First-principles data

Compound  Symmetry  Case  Theory  Result
CdZn4Te4Se  Imm2  Sb on Zn's site  the study of a defect (r2SCAN+rVV10, against HSE06's band edges, with one trapped carrier's self-interaction removed)  defect formation enthalpy at mid-gap EF under the growth conditions most favourable to the defect 1.70 eV; E_form (lowest-energy defect site, midgap EF, growth conditions favouring the defect) 1.70 eV
In2AlSb3  I-4m2  interstitial Ni  the study of a defect (r2SCAN+rVV10, against HSE06's band edges)  defect formation enthalpy at mid-gap EF under the growth conditions most favourable to the defect 2.10 eV; energy to form the interstitial from its elemental reservoir at a mid-gap Fermi level 1.24 eV
MgAl₂GeN₄  I-42m, No. 121  Mn at an interstitial site  the study of a defect (r2SCAN, against HSE06's band edges)  defect formation enthalpy at mid-gap EF under the growth conditions most favourable to the defect 5.09 eV; energy to form the interstitial from its elemental reservoir at a mid-gap Fermi level 4.61 eV
chalcopyrite BeSnP₂  -  Sn-site Sb  the study of a defect (r2SCAN, against HSE06's band edges)  defect formation enthalpy at mid-gap EF under the growth conditions most favourable to the defect 1.15 eV
K2NiF4-type distrontium titanate  -  Ti-site Sb  the study of a defect (r2SCAN, against HSE06's band edges)  defect formation enthalpy at mid-gap EF under the growth conditions most favourable to the defect -1.02 eV; E_form (lowest-energy defect site, midgap EF, growth conditions favouring the defect) -1.02 eV
zinc-blende MgSe  F-43m  Os on Mg's site  the study of a defect (r2SCAN+rVV10, against HSE06's band edges)  defect formation enthalpy at mid-gap EF under the growth conditions most favourable to the defect 3.92 eV
GeAs₂Se₄  R-3m, No. 166  Li at an interstitial site  the study of a defect (r2SCAN+rVV10, against HSE06's band edges)  defect formation enthalpy at mid-gap EF under the growth conditions most favourable to the defect 0.78 eV; energy to form the interstitial from its elemental reservoir at a mid-gap Fermi level -1.33 eV
ordered Ga₀.₈₇₅Al₀.₁₂₅P  F-43m, No. 216  Ga-site Cu  the study of a defect (r2SCAN, against HSE06's band edges, with one trapped carrier's self-interaction removed)  defect formation enthalpy at mid-gap EF under the growth conditions most favourable to the defect 0.91 eV; E_form (lowest-energy defect site, midgap EF, growth conditions favouring the defect) 0.91 eV
Sr₂PtTiO₆  I4/m, No. 87  Li at an interstitial site  the study of a defect (r2SCAN, against HSE06's band edges)  defect formation enthalpy at mid-gap EF under the growth conditions most favourable to the defect 2.40 eV; energy to form the interstitial from its elemental reservoir at a mid-gap Fermi level -0.49 eV
Cd₃BeO₄  Pmn2₁, No. 31  Cd-site Cu  the study of a defect (r2SCAN, against HSE06's band edges)  defect formation enthalpy at mid-gap EF under the growth conditions most favourable to the defect 0.48 eV; E_form (lowest-energy defect site, midgap EF, growth conditions favouring the defect) 0.48 eV
Y₄Al₄O₁₁  P1, No. 1  Y-site Sr  the study of a defect (r2SCAN, against HSE06's band edges)  defect formation enthalpy at mid-gap EF under the growth conditions most favourable to the defect -0.55 eV
Bi₁₂SnO₂₀  I23, No. 197  Fe at an interstitial site  the study of a defect (r2SCAN, against HSE06's band edges)  defect formation enthalpy at mid-gap EF under the growth conditions most favourable to the defect 1.36 eV; energy to form the interstitial from its elemental reservoir at a mid-gap Fermi level 0.35 eV